Task: estimate the BLYP+D3(BJ) result for Ga8SeS7 in Cm, monoclinic.
Answer: electron effective mass 0.20 m_e

Task: estimate the DFT-PBEsol result for a neutral Ni interstitial in Ba3CaRu2O9 in P63/mmc (30-atom cell) (remark: not the ground state).
Answer: net μ_spin per cell 6 μB and maximum site-projected spin moment 0.959 μB

Task: estimate the DFT-r2SCAN result for an Ir-on-Pt substitution (Ir(Pt)) in Cr3Si-type Mo3Pt (x_Ir = 12.5%).
Answer: unit-cell parameter a 4.983 Å, ⟨d⟩ from the doped site to its 12 NNs 2.777 Å and change in cell volume per atom -0.080 %

Task: estimate the DFT-HSE06 result for a (101) slab of Pd-Cu compound Pd5Cu4 in I4/mmm, tetragonal (13.4 Å thick film).
Answer: work function 4.88 eV

Task: estimate the PET-OMAD-S+D3(BJ) (machine-learned potential) result for GaAl3As2P2 in Pm, monoclinic.
Answer: shear modulus (VRH average) 39.14 GPa, modulus of elasticity (Hill average) 100.7 GPa, isotropic Poisson ratio (VRH) 0.287, estimated Vickers hardness (empirical correlation) 5.910 GPa, polycrystalline longitudinal sound velocity 6.038 km s⁻¹ and S-wave velocity of the polycrystalline material 3.303 km s⁻¹

Q: What does MACE-MPA-0 (machine-learned potential) give for hafnium titanium zirconium oxide (Hf2TiZrO8) in I-4, tetragonal (remark: doubtful: the cell and its end members may not have kept one structure)?
A: The energy of mixing ΔE_mix (reference states: Hf3ZrO8 and Ti3ZrO8, both in space group I-42m) is -33.95 meV/atom.

Q: What does Stillinger-Weber (force field) give for Cd4S3Te in Cm, monoclinic?
A: The mean atomic volume is 26.9 Å3/atom.

Task: estimate the rMS-RPBEl result for BeCd2HgTe4 in I-42m.
Answer: harmonic average of the effective mass of holes over crystal directions 0.183 m_e and energy of mixing ΔE_mix (reference states: BeCd3Te4 and BeHg3Te4, both in space group I-42m) 1.706 meV/atom

Task: estimate the DFT-PBEsol result for barium scandium silicide (BaScSi) in P4/nmm, tetragonal.
Answer: N(E) within ~0.2 eV of E_F 0.994 states/eV per atom

Task: estimate the r2SCAN+SOC result for a (100) slab of potassium lanthanum rhenium nitride (K2LaReN4) in I-4, tetragonal (9.1 Å thick film).
Answer: EA 2.54 eV

Q: What does N12 give for Cd substituting for Al (4-fold site) in Ca2Al2O5 in Ima2 (1 in 8) (remark: doubtful: it includes the strain energy of another functional's geometry)?
A: The energy of substitution is 7.18 eV.

Q: What does DFT-r2SCAN give for a Pb-on-Al substitution (Pb(Al)) in P-Ti3AlC (1 out of 8)?
A: The unit-cell parameter a is 4.178 Å, the ⟨d⟩ from the doped site to its 12 NNs is 3.015 Å and the change in cell volume per atom is 0.793 %.